Calculated properties

Crystal, Symmetry, Method, Result
KGd₂CuS₄, Cmcm, DFT-r2SCAN, ΔE_f -1.90 eV per atom
Li₂RhGa, F4̄3m, DFT-r2SCAN, ΔE_f -0.49 eV per atom
MgCdSe₂, P4̄m2, "r2SCAN+rVV10, harmonic", "r2SCAN frequency of the lowest optical mode at Γ (negative values denote imaginary frequencies) 59 cm^-1; ω_max(Γ) (r2SCAN, no LO-TO splitting) 287 cm^-1; lowest cell-doubling phonon frequency (r2SCAN, negative if imaginary) 35 cm^-1; wavenumber of the largest imaginary mode at the r²SCAN level (written as negative, 0 if absent) 0 cm^-1; r²SCAN maximum phonon frequency ω_max 322 cm^-1; ⟨ω_ph⟩ (r2SCAN) 158 cm^-1"
Y₂CTe(101̄7), R3̄m, DFT-r2SCAN, vacuum work function 4.18 eV